## reaction Ru(cymene)(tmm)* → Ru(cyclo[C(C(CH3)2)CHCHC(CH3)CHCH])(tmm)* + H* on Ru(0001) precovered with 7.5 O per nm², 1.59 nm² cell, cymene: p-cymene, tmm: trimethylenemethane
harmonic transition-state theory on optB88-vdW//rev-vdW-DF2 results
remark: the same calculation in rev-vdW-DF2 missed its lab check on clean surfaces' barriers; the barrier may be too high, as the path starts above the reactants' lowest state; may be too fast, as any rise to the separated fragments isn't counted
base-10 logarithm of the forward reaction rate constant in s⁻¹ at 200 °C: -1.0
base-10 logarithm of the forward reaction rate constant in s⁻¹ at 300 °C: 1.4
base-10 logarithm of the forward reaction rate constant in s⁻¹ at 400 °C: 3.1

## single interstitial Ni atom in a-La$_2$Si$_2$O$_7$, +1 charge state, Fermi level at the middle of the gap, averaged over supercells using the most stable site in each
r²SCAN results
remark: not checked against measurements; a learned potential made the glass; the glass settled further in some cells
E$_{sol}$ vs. bulk Ni: 0.83 eV
solution energy relative to a free Ni atom: -3.76 eV

## amorphous In-Ga-Zn oxide (In:Ga:Zn = 2:1:3), Zn atom (bonded to 3 O; 3.08 Å from the defect) at interstitial H (charge +1; as a hydroxyl; nearest metals Zn at 2.4 Å, Zn at 2.4 Å, In at 2.5 Å, In at 2.6 Å and In at 2.7 Å)
LAK on r2SCAN geometries results
remark: such values missed their lab check; a learned potential made the glass
⁶⁷Zn quadrupolar coupling constant C_Q: 49.1 MHz

## amorphous In-Ga-Zn oxide (In:Ga:Zn = 1:2:1), O atom (bonded to 1 In, 2 Ga and 1 Zn; to 1 In and 2 Ga without the defect; 3.71 Å from the defect) at interstitial H (charge +1; as a hydroxyl; nearest metals Zn at 2.4 Å, Ga at 2.5 Å, In at 2.7 Å, Zn at 2.8 Å and Zn at 2.9 Å)
r²SCAN results
remark: not checked against measurements; a learned potential made the glass; without the cell's charged background, about 0.2 eV higher per unit of positive charge; with the core hole its sign may differ
initial-state ΔBE(O 1s) vs. the O mean in the defect-free film: 0.73 eV
O 1s binding energy shift without final-state effects, relative to the same atom in the absence of the defect: 0.99 eV

## low-temperature quartz SiO$_2$(0001) with 9.7 F per nm², etch step (*O)SiF3 + Cl(g) → *O• + SiClF3(g) (Cl• breaking the last Si-O back bond, from the Si side; once the site has reacted with 1 HF), 1.44 nm² supercell
transition-state theory on HSE06-D3(BJ)//r2SCAN+rVV10 results
remark: this method missed its lab check on barriers; semilocal DFT tends to lower or remove radicals' barriers; without the halogen atom's spin-orbit coupling
log10 r (r in s⁻¹ per free site) from the gas phase at 1 Torr, 25 °C: -20.5
log10 r (r in s⁻¹ per free site) from the gas phase at 1 Torr, 250 °C: -9.9
log10 r (r in s⁻¹ per free site) from the gas phase at 1 Torr, 600 °C: -4.2

## alpha-TeO2 (P41212), Cr on Te's site, with the pure elements as reservoirs
HSE results
remark: a hybrid suits this metal reservoir poorly; not checked against measurements
E$_{form}$ at the VBM (q = -1): -0.20 eV

## Ga vacancy with added 2 H near the interface of SiO2 on the polar faces of GaN, 3.3 Å from the SiO$_2$/Ga-face GaN(0001) interface (interface 1), on the GaN side
r²SCAN results
remark: one site in one model; the defect moves or rebonds away from this site; not checked against measurements
binding energy (positive if bound) relative to 2 separate atoms of interstitial H 4.8 Å into the GaN (Fermi level at the VBM of GaN): 4.01 eV

## wurtzite AlN, N interstitial neighboring a Ge substitutional on Al, +1 charge state, S = 1/2, symmetry close to Cs
r2SCAN on HSE06 geometries results
total aluminum spin population: 0.06 electrons
total germanium spin population: -0.01 electrons
total nitrogen spin population: 0.94 electrons

## N DB (backed by 2 Si) near the Si(110)/nitrided SiO$_2$ interface, 0.3 Å into the amorphous SiO2 from interface 2, total charge 0, reaction: N-H → bare N + H on a nearby anion
HSE06 + transition-state theory with a kT/h prefactor results
remark: one path at one site in one model; not checked against measurements
log10 of the ZPE-corrected forward rate constant in s⁻¹ at 125 °C: -15.3
log10 of the ZPE-corrected forward rate constant in s⁻¹ at 400 °C: -3.5

## H interstitial in amorphous In-Ga-Zn-O (In:Ga:Zn = 2:2:1), S5 (168-atom structural model)
DD-PBE0 + transition-state theory with r2SCAN prefactors results
remark: a learned potential made the glass; the activation energy is too high, to judge by measurements
log10 of the Arrhenius prefactor of the diffusivity in cm²/s for charge +1 between 100 and 400 °C: -0.6

## clean Ge(100)-p(2×2) (buckled dimers) + 4.7 HCl/nm², recoil ejection of H from the surface, momentum imparted along the outward normal to H lying 0.50 Å below the uppermost atom and held to the surface by 1 H-Ge bond, 1.28 nm² surface cell at 0 K
r²SCAN results
remark: Bader's method divides the host's own bonds unreliably
mean partial charge from Bader analysis on the germanium attached to it before momentum transfer: 0.63 e

## clean rutile TiO$_2$(110) slab, ordered monolayer of the phosphonic acid C11H26NO3P (R-PO(OH)2 → RPO3H* + H*, R = 11-aminoundecyl, H* on a surface anion)
rev-vdW-DF2 results
remark: not checked against measurements; sensitive to the slab's thickness; a small difference, which magnifies errors; at one density or more, protons moved, so the layer isn't quite the equation's product
grafting energy per additional molecule between grafting densities of 2.61 and 3.49 nm⁻² (negative = favourable): -2.8 eV

## hydroxylated α-Al2O3(0001), with 15.3 bridging OH per nm², reaction O-H* + MnCp2 → O-Mn(C5H5)* + CpH (first ligand exchange), 1.37 nm² cell
r2SCAN+rVV10 results
remark: the saddle covers only a later part of the step
TS distance between the H and C atoms that become bonded: 1.28 Å
TS distance between the Mn and O atoms that become bonded: 2.08 Å
R(O-H) in the transition-state geometry, bond broken: 1.42 Å
TS bond length r(Mn–C), shortest of 5 bonds broken in the reaction: 4.20 Å
length of the longest of 5 scissile Mn–C bonds in the TS geometry: 6.39 Å
lower limit of the transition-state imaginary frequency: 594 1/cm

## cubic Y2O3 (Ia-3), Zn on Y's site, charge +1, spin 1, on the Y site with 6 O at a mean 2.28 Å, about C2 symmetry, nucleus: Y with 6 O at 2.21 to 2.34 Å, 2.34 Å from the atom with the most spin, mean of 2 alike
HSE results
remark: a lower, rearranged state exists; the isotropic part lacks core polarization
⁸⁹Y hyperfine A-tensor eigenvalue of smallest magnitude: 2.85 MHz
intermediate-magnitude principal value of the ⁸⁹Y hyperfine tensor: 2.97 MHz
⁸⁹Y hyperfine A-tensor eigenvalue of largest magnitude: 3.08 MHz

## a bilayer of H-WSTe (S-W-Te from the bottom) on H-WSTe (Te-W-S from the bottom) in AbA AcA stacking, sites lettered from the bottom, anions in capitals
DFT-LDA results
remark: not checked against measurements
total energy minus that of the AbA BaB stacking sequence: 65.64 meV per unit cell
interlayer distance between facing atomic planes: 3.560 Å

## amorphous In-Zn oxide (In:Zn = 1:2), O atom (bonded to 2 In and 2 Zn; 3.35 Å from the defect) at an O vacancy holding one H (charge -1; as H on metal; the missing O was bonded to 3 In and 2 Zn; nearest metals In at 1.8 Å, Zn at 2.1 Å, In at 2.3 Å, In at 2.8 Å and Zn at 2.9 Å)
r²SCAN results
remark: such values missed their lab check; a learned potential made the glass; it may ionize in a larger cell; metals trap two of the electrons, and in HSE06 such forms are almost never as stable as charge +1; the sign means little, as η is near 1
¹⁷O quadrupolar coupling constant C_Q: -1.37 MHz
EFG asymmetry parameter η: 0.92

## monoclinic HfO$_2$($\bar{1}$11) with hydroxyl coverages of 2.3 OH/nm² (terminal) and 2.3 OH/nm² (bridging), reaction O-H* + Sb(OEt)3 → O-Sb(OEt)2* + EtOH (first ligand exchange), 1.31 nm² supercell
RPBE//r2SCAN+rVV10 results
remark: r2SCAN+rVV10 missed its lab check on barriers; other bonds change too; the path ends above the lowest product, and the step's own rise may be far lower; the saddle may be that of another motion
overall energy barrier including desorption (largest rise from any state to a later one): 0.43 eV

## h-BN, Si substitutional on B neighboring antisite B on the N sublattice, experimental lattice constants, q = +1
r²SCAN results
remark: such values missed their lab check
mean initial-state N 1s binding energy shift of 2 atoms at 1.9 Å from the defect centre, relative to the pristine crystal: 0.86 eV
initial-state N 1s core-level shift ΔE$_B$ with respect to the perfect crystal for the atom at 2.6 Å from the defect centre: 2.76 eV
mean initial-state N 1s binding energy shift of 2 atoms at 2.8 Å from the defect centre, relative to the pristine crystal: 0.59 eV
initial-state N 1s core-level shift ΔE$_B$ with respect to the perfect crystal for the atom at 3.4 Å from the defect centre: 0.75 eV
initial-state ΔE$_B$(N 1s), defective minus perfect crystal, for a single atom 3.5 Å from the defect centre (lower signed value of 2 site types there): 0.73 eV
nitrogen 1s initial-state chemical shift in binding energy, referenced to the perfect lattice and averaged over the 2 atoms in the higher-valued of 2 distinct sets lying 3.5 Å from the centre of the defect: 1.13 eV

## pristine Al(111) surface, reaction Et* + H* → C2H6 (ligand's removal by adsorbed hydrogen; following C2H6 → Et* + H*), 1.10 nm² supercell
rev-vdW-DF2//r2SCAN+rVV10 results
remark: not checked against measurements
energy barrier: 0.89 eV
reverse reaction barrier relative to the adsorbed product state: 1.71 eV

## H$_2$O$_2$(ad) → OOH(ad) + H(ad) on EtCp/Ir(111) (EtCp precoverage 1.9 × 10¹⁴ cm⁻²), supercell area of 1.61 nm²
harmonic transition-state theory on r2SCAN+rVV10//rev-vdW-DF2 results
remark: the same calculation in rev-vdW-DF2 missed its lab check on clean surfaces' barriers
base-10 logarithm of the forward reaction rate constant in s⁻¹ at 200 °C: 9.8
base-10 logarithm of the forward reaction rate constant in s⁻¹ at 300 °C: 10.3
base-10 logarithm of the forward reaction rate constant in s⁻¹ at 400 °C: 10.6

## reaction Cu(hfac)(vtms)* → Cu(vtms)* + hfac* on Al/Cu-terminated η2-CuAl(001) (axes b < c < a), hfac: hexafluoroacetylacetonate, vtms: vinyltrimethylsilane, SiC5H12
RPBE//rev-vdW-DF2 results
remark: it probably has a faster way to split
activation barrier relative to the adsorbed reactant: 0.04 eV
apparent activation energy relative to the gas-phase reactant: -1.22 eV

## non-crystalline SiOCN with 11 atom % H (represented by Si$_{40}$O$_{40}$N$_{18}$C$_{10}$H$_{14}$), reaction Si-O + CH3OH → Si-OCH3 + H-O of one molecule with one Si-O bond, single reaction site picked for a low TS: breaking bond 1.63 Å, first shell of attacked Si 4 O, first shell of leaving O 2 Si, angle at leaving atom 156°
r2SCAN+rVV10 results
remark: not checked against measurements; the glass is a bond-switching model
energy of the pre-reaction complex relative to the gas-phase molecule and the bare glass: -0.81 eV

## amorphous phase of In-Ga-Zn-O with 1:3:6 cation stoichiometry, In atom (bonded to 4 O; 3.96 Å from the defect) at an O vacancy holding two H (charge 0; as two H on metals; the missing O was bonded to 4 Zn; nearest metals Zn at 1.8 Å, Zn at 2.1 Å, Zn at 2.4 Å, Zn at 2.8 Å and Ga at 3.4 Å)
r²SCAN results
remark: such values missed their lab check, which had only other elements; a learned potential made the glass
¹¹⁵In NQCC (C_Q): -279 MHz
EFG asymmetry parameter η: 0.72

## gas-phase ion-pair formation e⁻ + MgCp(OtBu) → MgCp⁺ + OtBu⁻ + e⁻
r2SCAN-D4//ωB97X-D3(BJ) results
remark: not checked against measurements
thermodynamic energy threshold E$_{thr}$ at 0 K: 8.83 eV